{"compound": "reaction Rh(acac)3* → Rh(CH3C(O)CHC(CH2)O)(acac)2* + H* on Rh(111) precovered with 0.6 acac per nm²", "system": "1.57 nm² cell, acac: acetylacetonate", "method": "rev-vdW-DF2", "remark": "this method missed its lab check on clean surfaces' barriers; any barrier to entering the layer is left out", "ETS − E(gas-phase reactant) [eV]": -2.12}
{"compound": "the reaction MoH2Cp2* → MoH2(Cp)* + (Cp)* on Mo(110) precovered with 1.1 (Cp) per nm²", "system": "1.75 nm² cell", "method": "r²SCAN+rVV10//rev-vdW-DF2", "remark": "the same calculation in rev-vdW-DF2 missed its lab check on clean surfaces' barriers; the barrier may be far too high, as the path may not begin at the reactant's lowest pose", "ETS − E(gas-phase reactant) [eV]": -4.25}
{"compound": "reaction Ru(C6H6)(chd)* → Ru(C6H6)* + chd* on Ru(0001) precovered with 5.0 O per nm²", "system": "1.59 nm² cell, chd: 1,3-cyclohexadiene", "method": "RPBE//rev-vdW-DF2", "remark": "the path may rise further; any barrier to entering the layer is left out; only an estimate, as no saddle converged", "ETS − E(gas-phase reactant) [eV]": 1.85}
{"compound": "fragmentation of adsorbed SiCl3OCH(CH3)2 into CH3CH(CH3)O and SiCl3 adspecies on Si-terminated TiSi2(111), Strukturbericht C54", "method": "RPBE//rev-vdW-DF2", "remark": "only an estimate, as no saddle converged", "ETS − E(gas-phase reactant) [eV]": 2.24}
{"compound": "reaction Ir(C2H4)2(Cp)* → Ir(C2H4)(Cp)* + C2H4* on Ir(111)", "method": "RPBE//rev-vdW-DF2", "remark": "only an estimate, as no saddle converged", "ETS − E(gas-phase reactant) [eV]": 1.71}
{"compound": "reaction Ru(dmbd)(CO)3* → Ru(CH3C(CH2)C(CH2)CH2)(CO)3* + H* on Ru/Si-terminated CsCl-type RuSi(110)", "system": "dmbd: 2,3-dimethylbutadiene", "method": "RPBE//rev-vdW-DF2", "ETS − E(gas-phase reactant) [eV]": 1.69}
{"compound": "Al(acac)I2* → Al(acac)I* + I* on the Al/Co-terminated CoAl(110) surface", "system": "acac: acetylacetonate", "method": "rev-vdW-DF2", "remark": "this method missed its lab check; the barrier may be far too high, as the path may not begin at the reactant's lowest pose", "ETS − E(gas-phase reactant) [eV]": -2.38}